formula, space group, case, lab value, theory, remark, result
trigonal BaY2S3, No. 164, -, -, r2SCAN meta-GGA, -, theoretical density 4.706 g/cm^3; average nearest-neighbour interatomic distance 2.840 Å; unit-cell parameter a 4.029 Å; lattice constant c 10.32 Å; average distance from the Ba site to its 6 nearest neighbors 3.126 Å
rhombohedral RbCa2O6At, No. 148, -, -, r2SCAN meta-GGA, -, theoretical density 4.661 g/cm^3; average nearest-neighbour interatomic distance 2.138 Å; unit-cell parameter a 6.207 Å; lattice constant c 15.11 Å; average distance from the Ca site to its 6 nearest neighbors 2.400 Å
trigonal Zr2S2SeTe, No. 156, -, -, r2SCAN+D3(BJ), -, theoretical density 4.950 g/cm^3; average nearest-neighbour interatomic distance 2.660 Å; unit-cell parameter a 3.763 Å; lattice constant c 12.39 Å; average distance from the Zr site to its 6 nearest neighbors 2.680 Å
Mn3RuSn8, P422, -, -, r2SCAN meta-GGA, -, theoretical density 8.202 g/cm^3; average nearest-neighbour interatomic distance 2.791 Å; unit-cell parameter a 6.684 Å; lattice constant c 5.508 Å; mean bond length at the Mn site for 10-fold coordination 2.853 Å; mean bond length at the Ru site for 10-fold coordination 2.799 Å
Zr2SiGeO8, I-4, -, -, DFT (PBEsol), -, theoretical density 5.631 g/cm^3; average nearest-neighbour interatomic distance 1.790 Å; unit-cell parameter a 4.805 Å; lattice constant c 10.50 Å; mean bond length at the Ge site for 4-fold coordination 1.772 Å; mean bond length at the Si site for 4-fold coordination 1.668 Å
orthorhombic Sr6Cu2AuBi3, No. 71, -, -, r2SCAN meta-GGA, -, theoretical density 6.514 g/cm^3; average nearest-neighbour interatomic distance 3.432 Å; unit-cell parameter a 5.617 Å; unit-cell edge length b 7.947 Å; lattice constant c 16.87 Å; average distance from the Sr site to its 8 nearest neighbors 3.441 Å
tetragonal NaAgCdSiO4, No. 82, -, -, r2SCAN meta-GGA, -, theoretical density 5.050 g/cm^3; average nearest-neighbour interatomic distance 1.875 Å; unit-cell parameter a 4.666 Å; lattice constant c 10.13 Å; average distance from the Si site to its 4 nearest neighbors 1.642 Å
monoclinic CaIn2O4 (calcium indate), No. 11, -, -, r2SCAN meta-GGA, -, theoretical density 5.608 g/cm^3; average nearest-neighbour interatomic distance 2.150 Å; unit-cell parameter a 6.279 Å; unit-cell edge length b 4.299 Å; lattice constant c 7.359 Å; angle between the a and c axes of the conventional cell 95.84 °
cubic CrMo, No. 227, -, -, r2SCAN meta-GGA, -, theoretical density 9.053 g/cm^3; average nearest-neighbour interatomic distance 2.602 Å; unit-cell parameter a 6.010 Å; average distance from the Cr site to its 8 nearest neighbors 2.602 Å
trigonal Rb2KI3, No. 164, -, -, HSE06 hybrid DFT, -, theoretical density 3.297 g/cm^3; average nearest-neighbour interatomic distance 3.657 Å; unit-cell parameter a 5.193 Å; lattice constant c 12.74 Å; average distance from the I site to its 6 nearest neighbors 3.675 Å
CaAg2Ge, R-3m, -, -, r2SCAN meta-GGA, -, theoretical density 6.296 g/cm^3; average nearest-neighbour interatomic distance 2.795 Å; unit-cell parameter a 4.578 Å; lattice constant c 14.32 Å; average distance from the Ge site to its 6 nearest neighbors 2.719 Å
cubic VFeSb, -, +1% uniaxial strain along [001], -, DFT (PBEsol), -, theoretical density 8.064 g/cm^3; average nearest-neighbour interatomic distance 2.482 Å; minimum distance from V to its nearest neighbors 2.482 Å; longest V bond length in the first coordination shell 2.482 Å; mean strain normal to the load axis -0.264 %
YPb2BiO6, C2/m, -, -, r2SCAN meta-GGA, -, theoretical density 8.837 g/cm^3; average nearest-neighbour interatomic distance 2.205 Å; unit-cell parameter a 10.24 Å; unit-cell edge length b 5.973 Å; lattice constant c 6.081 Å; angle between the a and c axes of the conventional cell 125.2 °
cubic PbZn3S4, No. 215, -, -, r2SCAN meta-GGA, -, theoretical density 4.785 g/cm^3; average nearest-neighbour interatomic distance 2.430 Å; unit-cell parameter a 5.692 Å; average distance from the Pb site to its 4 nearest neighbors 2.754 Å
monoclinic YNbO4 (yttrium niobate), No. 12, -, "YNbO4 (β-fergusonite, C2/c): density 5.57 g/cm³ (calculated from cell)", HSE06 hybrid DFT, -, theoretical density 4.498 g/cm^3; average nearest-neighbour interatomic distance 1.958 Å; unit-cell parameter a 13.44 Å; unit-cell edge length b 3.959 Å; lattice constant c 7.112 Å; angle between the a and c axes of the conventional cell 106.4 °
monoclinic Mg2CdZnS4, No. 8, -, -, r2SCAN meta-GGA, -, theoretical density 3.266 g/cm^3; average nearest-neighbour interatomic distance 2.403 Å; unit-cell parameter a 14.72 Å; unit-cell edge length b 3.996 Å; lattice constant c 6.923 Å; angle between the a and c axes of the conventional cell 117.7 °
monoclinic NiAu2Ag, No. 8, -, -, DFT (PBEsol), -, theoretical density 15.17 g/cm^3; average nearest-neighbour interatomic distance 2.704 Å; unit-cell parameter a 9.221 Å; unit-cell edge length b 5.507 Å; lattice constant c 6.580 Å; angle between the a and c axes of the conventional cell 132.8 °
tetragonal CdPbS2, No. 123, -, -, r2SCAN meta-GGA, -, theoretical density 6.767 g/cm^3; average nearest-neighbour interatomic distance 2.864 Å; mean bond length at the Pb site for 6-fold coordination 2.866 Å; mean bond length at the Cd site for 6-fold coordination 2.866 Å
tetragonal PtZnGe4N4, No. 132, -, -, r2SCAN meta-GGA, doubtful: two programs disagree under PBEsol, theoretical density 3.235 g/cm^3; average nearest-neighbour interatomic distance 1.731 Å; unit-cell parameter a 6.391 Å; lattice constant c 15.26 Å; average Ge-site bond length (first coordination sphere) 1.626 Å
rhombohedral Al2AsP, No. 160, -, -, r2SCAN meta-GGA, -, theoretical density 3.060 g/cm^3; average nearest-neighbour interatomic distance 2.399 Å; unit-cell parameter a 3.944 Å; lattice constant c 38.64 Å; average distance from the P site to its 4 nearest neighbors 2.394 Å
hexagonal BaPtCu4, No. 187, -, -, r2SCAN meta-GGA, -, theoretical density 9.451 g/cm^3; average nearest-neighbour interatomic distance 2.640 Å; unit-cell parameter a 5.411 Å; lattice constant c 4.065 Å; average distance from the Ba site to its 18 nearest neighbors 3.298 Å
trigonal Sn4Te2S3Se3, No. 156, -, -, rVV10, -, theoretical density 5.373 g/cm^3; average nearest-neighbour interatomic distance 2.754 Å; unit-cell parameter a 7.885 Å; lattice constant c 6.102 Å; mean bond length at the S site for 3-fold coordination 2.692 Å; mean bond length at the Te site for 3-fold coordination 2.942 Å
trigonal CoNi3Pt2, No. 156, -, -, r2SCAN meta-GGA, -, theoretical density 13.75 g/cm^3; average nearest-neighbour interatomic distance 2.508 Å; unit-cell parameter a 2.629 Å; lattice constant c 12.61 Å; average distance from the Pt site to its 12 nearest neighbors 2.705 Å
trigonal Sn3STe5, No. 156, -, -, rVV10, -, theoretical density 6.123 g/cm^3; average nearest-neighbour interatomic distance 3.035 Å; unit-cell parameter a 4.352 Å; lattice constant c 16.97 Å; average Sn-site bond length (first coordination sphere) 3.047 Å
tetragonal Ni2AgGe, No. 123, -, -, r2SCAN meta-GGA, -, theoretical density 9.538 g/cm^3; average nearest-neighbour interatomic distance 2.576 Å; unit-cell parameter a 3.985 Å; lattice constant c 3.266 Å; average distance from the Ag site to its 12 nearest neighbors 2.657 Å
trigonal LaMgZn2Al2, No. 164, -, -, r2SCAN meta-GGA, -, theoretical density 4.718 g/cm^3; average nearest-neighbour interatomic distance 2.743 Å; unit-cell parameter a 4.417 Å; lattice constant c 7.247 Å; average distance from the La site to its 14 nearest neighbors 3.353 Å
monoclinic Bi2GaO4F, No. 12, -, -, r2SCAN meta-GGA, -, theoretical density 9.040 g/cm^3; average nearest-neighbour interatomic distance 2.141 Å; unit-cell parameter a 10.11 Å; unit-cell edge length b 3.322 Å; lattice constant c 6.924 Å; angle between the a and c axes of the conventional cell 115.6 °
hexagonal SiSn, No. 186, -, -, HSE06 hybrid DFT, -, theoretical density 4.499 g/cm^3; average nearest-neighbour interatomic distance 2.598 Å; unit-cell parameter a 4.245 Å; lattice constant c 20.83 Å; average distance from the Sn site to its 4 nearest neighbors 2.601 Å
LaNbO4, P2/c, -, "LaNbO4 (monoclinic, C2/c): density 5.906 g/cm³ (powder, X-ray density, XRD unit cell)", r2SCAN meta-GGA, -, theoretical density 5.935 g/cm^3; average nearest-neighbour interatomic distance 1.994 Å; unit-cell parameter a 5.299 Å; unit-cell edge length b 5.712 Å; lattice constant c 5.497 Å; angle between the a and c axes of the conventional cell 95.76 °
trigonal CdHgZnSe3, No. 156, -, -, r2SCAN meta-GGA, -, theoretical density 6.321 g/cm^3; average nearest-neighbour interatomic distance 2.558 Å; unit-cell parameter a 4.223 Å; lattice constant c 10.46 Å; average distance from the Se site to its 4 nearest neighbors 2.599 Å
monoclinic Hf2SiGe3N8, No. 12, -, -, r2SCAN meta-GGA, -, theoretical density 7.801 g/cm^3; average nearest-neighbour interatomic distance 1.948 Å; unit-cell parameter a 10.31 Å; unit-cell edge length b 6.027 Å; lattice constant c 5.977 Å; angle between the a and c axes of the conventional cell 124.9 °
tetragonal MoPd6Al, No. 123, -, -, r2SCAN meta-GGA, -, theoretical density 10.73 g/cm^3; average nearest-neighbour interatomic distance 2.748 Å; unit-cell parameter a 3.889 Å; lattice constant c 7.787 Å; average distance from the Pd site to its 12 nearest neighbors 2.751 Å